compound & symmetry & case & theory & remark & result & experimental value \\
\hline
Mn2MoN & R-3m & - & PBEsol & not the ground state & DOS near E$_F$ (about ±0.2 eV) 0.933 states/eV per atom; average v$_F$ 3.059 10⁵ m/s; spin polarisation of the electronic states near the Fermi level -1.27 %; highest spin moment of any atom 1.437 μ_B; total energy with respect to the P$\bar{6}$m2 structure 89.51 meV/atom & - \\
orthorhombic PdSi & - & +1.5% uniaxial strain along [010] & mTASK & - & DOS near E$_F$ (about ±0.2 eV) 0.201 states/eV per atom & - \\
γ''-NbNi3 & I4/mmm & +1% uniaxial strain along [001] & r2SCAN & - & cell parameter a 3.593 Å; cell length c 7.492 Å; theoretical density 9.236 g/cm3; average nearest-neighbour interatomic distance 2.541 Å; distance from nickel to the closest atom in its first coordination shell 2.541 Å; longest Ni bond length in the first coordination shell 2.595 Å & unstrained NbNi3 (γ'' (body-centred tetragonal), I4/mmm): a = 3.624, c = 7.406 Å \\
Ti4CoGa3 & P4/mmm & - & PET-OMat-S (machine-learned potential) & - & modulus of rigidity (Hill average) 49.14 GPa; VRH-averaged elastic modulus E 129.7 GPa; elastic stiffness c11 173.9 GPa; elastic stiffness c12 76.30 GPa; elastic stiffness c13 102.9 GPa; elastic stiffness c33 168.6 GPa & - \\
As1 C2 Ga1 Mn4 & No. 187 & at 1.5 GPa & PBEsol & - & DOS near E$_F$ (about ±0.2 eV) 0.582 states/eV per atom; spin polarisation of the electronic states near the Fermi level -24.13 %; highest spin moment of any atom 1.740 μ_B & - \\
Ga4 Pd3 Sr2 Zn1 & No. 115 & - & r2SCAN & - & lowest zone-centre optic mode frequency (negative when imaginary) 36.03 cm^-1 & - \\
Co3 Ge1 Mn2 & No. 164 & - & SCAN & doubtful: it includes the strain energy of another functional's geometry & E$_f$ -0.3 eV atom⁻¹ & - \\
Al1 B1 Ga1 Sb3 & No. 8 & - & HSE06 & - & longitudinal sound speed in the polycrystalline material 4.902 km/s; shear sound speed (polycrystalline) 2.906 km/s; Debye temperature derived from elastic moduli 327.8 K & - \\
N1 Ti6 Y2 & No. 164 & at 1.5 GPa & PBEsol & - & DOS near E$_F$ (about ±0.2 eV) 1.129 states/eV per atom & - \\
Au1 Sn1 Zr1 & No. 186 & - & r2SCAN & - & theoretical density 10.75 g/cm3; average nearest-neighbour interatomic distance 2.816 Å; cell parameter a 4.679 Å; cell length c 6.632 Å; minimum Au–neighbor distance d$_{min}$ 2.746 Å & - \\
Pb1 Rh4 Sc2 Zn1 & No. 166 & - & PBEsol & - & calculated energy gap 0.0 eV & - \\
Co2 Ni3 Pt5 Si5 & No. 160 & - & PBEsol & - & volume 14 A^3/atom & - \\
Ti3MoAl2 & P-3m1 & -0.75% uniaxial strain along [0001] & MS-B86bl & - & volume 16 A^3/atom & - \\
C$_3$H$_2$F$_6$O$_4$S$_2$ & No. 4 & at 2 GPa & r²SCAN+D3(BJ) & - & calculated lowest direct band-gap energy E$_{dir}$ 5.911 eV & - \\
La1 Mn1 O6 Sb1 & No. 149 & at 3 GPa & PBEsol & - & volume 13 A^3/atom & - \\
Au2 Cu1 Ni3 Sn2 & No. 6 & -1.2% uniaxial strain along [100] & r²SCAN+SOC & - & DOS near E$_F$ (about ±0.2 eV) 0.520 states/eV per atom & - \\